VNiC [P42/mmc] | DFT (r2SCAN) | volume 10.3 Å³ per atom
Ta3Ni2Ga [P-1] | DFT (r2SCAN) | volume 14.6 Å³ per atom
Nb7O17 [P-4m2] | DFT (r2SCAN) | volume 13.7 Å³ per atom
InNbTe3 [P4/nmm] | r2SCAN+rVV10 | volume 29.1 Å³ per atom